Computed values

At the DFT (r2SCAN) level, tetragonal ordered Zr₀.₅Hf₀.₅O₂ (I4₁/a, No. 88) (remark: doubtful: two programs disagree under PBEsol) shows an average distance from Hf to its 4 nearest neighbors of 2.046 Å.